Calculated properties

With r2SCAN, we obtain for monoclinic AgPt₈Fe₂ in #12 a NN Fe–Pt separation of 2.63 angstrom and a NN Pt–Ag separation of 2.77 angstrom.
With r2SCAN+rVV10, we obtain for anti-PbCl2-type rubidium telluride a NN Rb–Te separation of 3.54 angstrom.
With r2SCAN, we obtain for tetragonal RuTaY₂Si₂ in #115 a NN Ru–Si separation of 2.60 angstrom, a NN Ta–Si separation of 2.60 angstrom and a NN Y–Si separation of 2.94 angstrom.
Calculations on GaSiTe4 in I-4 with r2SCAN+rVV10 yield a NN Si–Te separation of 2.52 angstrom and a NN Ga–Te separation of 2.63 angstrom.